{"compound": "Mg₂Sn₂Sr", "space_group": "Cmme, No. 67", "system": "aluminum at the tin position (Al_Sn) (4-fold site), substituted fraction x = 1/12", "method": "optB88-vdW", "average DOS within approximately ±0.4 eV of the Fermi level [states/eV per atom]": 0.197}
{"compound": "CaRuZn", "space_group": "C2/m, No. 12", "system": "lanthanum at the calcium position (La_Ca), substituted fraction x = 1/12", "method": "HSE06", "average DOS within approximately ±0.4 eV of the Fermi level [states/eV per atom]": 0.463}
{"compound": "Mg5Zn3", "space_group": "C2/m", "method": "LDA (VWN)", "remark": "doubtful", "average DOS within approximately ±0.4 eV of the Fermi level [states/eV per atom]": 0.325}
{"compound": "CSi₅", "space_group": "P2/m, No. 10", "system": "arsenic at the silicon position (As_Si) (site 3 of 5), substituted fraction x = 1/20", "method": "HISS", "average DOS within approximately ±0.4 eV of the Fermi level [states/eV per atom]": 0.076}
{"compound": "super-Cmcm indium(III) antimonide", "system": "bismuth at the indium position (Bi_In) (site 2 of 2), substituted fraction x = 1/12", "method": "HSE03", "average DOS within approximately ±0.4 eV of the Fermi level [states/eV per atom]": 0.330}
{"compound": "Ta₁₃W₃", "space_group": "Amm2, No. 38", "system": "neutral interstitial oxygen (Oᵢ), cell size N_atoms = 32", "method": "N12", "average DOS within approximately ±0.4 eV of the Fermi level [states/eV per atom]": 1.017}
{"compound": "Ir₅MnV₄", "space_group": "P4/mmm, No. 123", "method": "GAM", "average DOS within approximately ±0.4 eV of the Fermi level [states/eV per atom]": 1.089, "near-EF spin polarization [%]": 3.44}
{"compound": "Al₅Co₆Ti", "space_group": "Cmmm, No. 65", "system": "neutral vacant aluminum site (Va_Al) (site 2 of 3), cell size N_atoms = 36", "method": "r²SCAN", "average DOS within approximately ±0.4 eV of the Fermi level [states/eV per atom]": 0.436}
{"compound": "WPtNi2", "space_group": "I-4m2", "method": "HSE06", "average DOS within approximately ±0.4 eV of the Fermi level [states/eV per atom]": 0.457}
{"compound": "Cr2GaC MAX phase", "space_group": "P63/mmc", "system": "Zr substituting for Ga, 12.5% Zr", "method": "r²SCAN", "average DOS within approximately ±0.4 eV of the Fermi level [states/eV per atom]": 0.768}
{"compound": "RhS₂Sb₃Se₆", "space_group": "C2/m, No. 12", "method": "rMS-RPBEl", "average DOS within approximately ±0.4 eV of the Fermi level [states/eV per atom]": 0.379}
{"compound": "Ba₂PdRh₃Sb₄", "space_group": "C222, No. 21", "system": "arsenic at the antimony position (As_Sb) (site 2 of 3), substituted fraction x = 1/12", "method": "r²SCAN", "average DOS within approximately ±0.4 eV of the Fermi level [states/eV per atom]": 0.604}
{"compound": "AuPtSc", "space_group": "I4mm, No. 107", "system": "neutral vacant gold site (Va_Au), cell size N_atoms = 27", "method": "SG4", "average DOS within approximately ±0.4 eV of the Fermi level [states/eV per atom]": 0.502}
{"compound": "La₂Ni₃RuSi₄", "space_group": "P4̄m2, No. 115", "system": "neutral vacant silicon site (Va_Si) (site 1 of 3), cell size N_atoms = 30", "method": "BEEF-vdW", "average DOS within approximately ±0.4 eV of the Fermi level [states/eV per atom]": 0.578}
{"compound": "InN₂Sc₃", "space_group": "P6₃/mmc, No. 194", "method": "PBEsol", "remark": "doubtful", "average DOS within approximately ±0.4 eV of the Fermi level [states/eV per atom]": 0.356}
{"compound": "Co₂Pt₇", "space_group": "Fmmm, No. 69", "method": "r²SCAN", "average DOS within approximately ±0.4 eV of the Fermi level [states/eV per atom]": 0.816, "near-EF spin polarization [%]": -29.15, "largest local spin magnetic moment μ_spin [μ_B]": 2.313}
{"compound": "Ti2Rh3Cu", "space_group": "P-3m1", "method": "r2SCAN+SOC", "average DOS within approximately ±0.4 eV of the Fermi level [states/eV per atom]": 0.383}
{"compound": "CuSe₇Y₈", "space_group": "I4/mmm, No. 139", "system": "tellurium at the selenium position (Te_Se) (site 2 of 2), substituted fraction x = 1/14", "method": "r²SCAN", "average DOS within approximately ±0.4 eV of the Fermi level [states/eV per atom]": 0.433}
{"compound": "AuPd₂Zr", "space_group": "I4/mmm, No. 139", "system": "copper at the palladium position (Cu_Pd), substituted fraction x = 1/16", "method": "PBEsol", "average DOS within approximately ±0.4 eV of the Fermi level [states/eV per atom]": 0.356}
{"compound": "HfZrSe3Te", "space_group": "P-3m1", "system": "Br substituting for Se (site 1 of 3), 1 in 18", "method": "r²SCAN", "average DOS within approximately ±0.4 eV of the Fermi level [states/eV per atom]": 0.266}
{"compound": "C15 Co₂Ti", "system": "aluminum at the cobalt position (Al_Co), substituted fraction x = 1/16", "method": "PBEsol", "average DOS within approximately ±0.4 eV of the Fermi level [states/eV per atom]": 1.371}
{"compound": "Ga₄PdSc", "space_group": "P2₁/m, No. 11", "system": "lead at the gallium position (Pb_Ga) (10-fold site), substituted fraction x = 1/16", "method": "r²SCAN", "average DOS within approximately ±0.4 eV of the Fermi level [states/eV per atom]": 0.301}
{"compound": "MoNb₃", "space_group": "Fm3̄m, No. 225", "system": "manganese at the molybdenum position (Mn_Mo), substituted fraction x = 1/8", "method": "HLE17", "average DOS within approximately ±0.4 eV of the Fermi level [states/eV per atom]": 1.102}
{"compound": "Ca₂Ge₂NiRh", "space_group": "P4̄m2, No. 115", "system": "iron at the rhodium position (Fe_Rh), substituted fraction x = 1/4", "method": "r2SCAN+rVV10", "average DOS within approximately ±0.4 eV of the Fermi level [states/eV per atom]": 0.611, "near-EF spin polarization [%]": 1.43, "net μ_spin per cell [μ_B]": 4.555, "largest local spin magnetic moment μ_spin [μ_B]": 2.569}
{"compound": "RhSnSr", "space_group": "P4/nmm, No. 129", "system": "neutral interstitial boron (Bᵢ), cell size N_atoms = 24", "method": "TASK", "average DOS within approximately ±0.4 eV of the Fermi level [states/eV per atom]": 0.681}
{"compound": "L13 CuPt₃", "system": "neutral copper-on-platinum antisite (Cu_Pt) (next to 4 Cu and 8 Pt), cell size N_atoms = 32", "method": "r2SCAN+SOC", "average DOS within approximately ±0.4 eV of the Fermi level [states/eV per atom]": 0.832}
{"compound": "Ca₃GaO", "space_group": "Pm3̄m, No. 221", "system": "cadmium at the gallium position (Cd_Ga), substituted fraction x = 1/8", "method": "r2SCAN-L", "average DOS within approximately ±0.4 eV of the Fermi level [states/eV per atom]": 0.540}
{"compound": "Co₅Nb", "space_group": "F4̄3m, No. 216", "method": "PBEsol", "average DOS within approximately ±0.4 eV of the Fermi level [states/eV per atom]": 1.406, "near-EF spin polarization [%]": -59.07, "largest local spin magnetic moment μ_spin [μ_B]": 1.567}
{"compound": "Ta2TeSe2", "space_group": "Pm", "method": "PBEsol", "average DOS within approximately ±0.4 eV of the Fermi level [states/eV per atom]": 0.405}
{"compound": "BaSrZn2Sn2", "space_group": "P-3m1", "system": "neutral Sn vacancy, 24-atom cell", "method": "r2SCAN+SOC", "average DOS within approximately ±0.4 eV of the Fermi level [states/eV per atom]": 0.371}
{"compound": "BaCd₂Li₂Si₂", "space_group": "C2/m, No. 12", "method": "PBEsol", "average DOS within approximately ±0.4 eV of the Fermi level [states/eV per atom]": 0.259}
{"compound": "Fe₃GaSi₂", "space_group": "P6/mmm, No. 191", "method": "LDA", "average DOS within approximately ±0.4 eV of the Fermi level [states/eV per atom]": 0.666, "near-EF spin polarization [%]": -50.39, "largest local spin magnetic moment μ_spin [μ_B]": 1.382}